First-principles data

β-Si3N4 in P63/m, vacancy of Si next to interstitial O, charge -3, spin 1/2, about Cs symmetry, nucleus: Si with 4 N at 1.73 to 1.75 Å, 2.86 Å from the atom with the most spin by DD-PBE0 on HSE06 geometries → integrated spin magnetization in the atom's Voronoi volume 0.001 electrons
diamond cubic Si in Fd-3m, C on Si's site next to Sb on Si's site, charge 0, spin 1/2, about C3v symmetry, nucleus: Si with 4 Si at 2.36 Å, 8.08 Å from the atom with the most spin, mean of 3 alike by PBEsol on HSE06 geometries → integrated spin magnetization in the atom's Voronoi volume 0.014 electrons
monoclinic HfO2, defect pair of fluorine on the oxygen site and an oxygen vacancy, charge -2, spin 1/2, on the O site with 4 Hf at a mean 2.20 Å and the O site with 3 Hf at a mean 2.08 Å, about C1 symmetry, nucleus: Hf with 6 O at 2.13 to 2.32 Å, 3.17 Å from the atom with the most spin by HSE06 → integrated spin magnetization in the atom's Voronoi volume 0.184 electrons, s-projected spin magnetization within the atom's PAW sphere 0.003 electrons, p-projected spin magnetization within the atom's PAW sphere 0.004 electrons, atomic d spin population ρd (PAW sphere) 0.105 electrons
4H-SiC in P63mc, Al on Si's site next to interstitial H, 4H polytype, charge -1, spin 1/2, on the quasi-cubic site of Si, about Cs symmetry, nucleus: Si with 4 C at 1.89 to 1.91 Å and 1 H at 2.02 Å, 2.02 Å from the atom with the most spin by PBEsol on HSE06 geometries (remark: this charge is never the stable one) → integrated spin magnetization in the atom's Voronoi volume 0.019 electrons
wurtzite AlN in P6_3mc, phosphorus on the nitrogen site, charge +1, spin 1/2, about C3v symmetry, nucleus: Al with 4 N at 1.86 to 1.92 Å, 4.79 Å from the atom with the most spin, mean of 3 alike by PBEsol on HSE06 geometries → integrated spin magnetization in the atom's Voronoi volume 0.006 electrons
cubic Y2O3 in Ia-3, oxygen divacancy, charge +1, spin 1/2, about C2 symmetry, nucleus: Y with 5 O at 2.22 to 2.32 Å, 4.19 Å from the atom with the most spin, mean of 2 alike by r²SCAN on HSE06 geometries → integrated spin magnetization in the atom's Voronoi volume 0.114 electrons
zinc blende SiGe in F-43m, interstitial silicon, an ordered alloy, charge +1, spin 1/2, about C1 symmetry, nucleus: Si with 4 Ge at 2.39 to 2.41 Å, 3.29 Å from the atom with the most spin by r²SCAN on HSE06 geometries (remark: this charge is never the stable one; sensitive to the k-mesh) → integrated spin magnetization in the atom's Voronoi volume 0.011 electrons
α-Al2O3 in R-3c, defect pair of nitrogen on the oxygen site and nitrogen on the oxygen site, charge +1, spin 1/2, about C1 symmetry, nucleus: Al with 4 O at 1.76 to 2.22 Å and 2 N at 1.86 to 2.05 Å, 2.05 Å from the atom with the most spin by DD-PBE0 on HSE06 geometries → integrated spin magnetization in the atom's Voronoi volume 0.022 electrons
ZB InP, indium vacancy, charge -1, spin 1, about C2v symmetry, nucleus: In with 4 P at 2.51 to 2.59 Å, 4.91 Å from the atom with the most spin, mean of 2 alike by DD-PBE0 on HSE06 geometries (remark: a lower, rearranged state exists; the ground state is unsure) → integrated spin magnetization in the atom's Voronoi volume -0.001 electrons
hafnon (HfSiO4), oxygen vacancy, charge -3, spin 1/2, about Cs symmetry, nucleus: Hf with 6 O at 2.20 to 2.74 Å, 1 Si at 2.53 Å and 1 Hf at 3.06 Å, with the most spin by DD-PBE0 on HSE06 geometries (remark: the state is in doubt) → integrated spin magnetization in the atom's Voronoi volume 0.365 electrons
HfZrO4 in Pc, titanium on the hafnium site, polar orthorhombic phase, Hf and Zr in alternate (001) planes, charge +2, spin 1, about C1 symmetry, nucleus: Zr with 7 O at 2.10 to 2.23 Å, 2.19 Å from the atom with the most spin by HSE06 (remark: a lower, rearranged state exists) → integrated spin magnetization in the atom's Voronoi volume -0.012 electrons, s-projected spin magnetization within the atom's PAW sphere -0.002 electrons, p-projected spin magnetization within the atom's PAW sphere -0.001 electrons, atomic d spin population ρd (PAW sphere) -0.009 electrons
alpha-quartz SiO2 in P3221, Sb on Si's site, charge 0, spin 1/2, about C1 symmetry, nucleus: Si with 4 O at 1.61 to 1.62 Å, 3.34 Å from the atom with the most spin by DD-PBE0 on HSE06 geometries → integrated spin magnetization in the atom's Voronoi volume 0.003 electrons